Q: What does BLYP give for In3As2Sb [Imm2]?
A: The calculated VBM–CBM gap is 0.00 eV.